Simulation summary

DFT-r2SCAN gives the (010) surface plane of CdPb5Se6 (C2/m, monoclinic) (19.1 Å film) an ionization energy of 4.71 eV.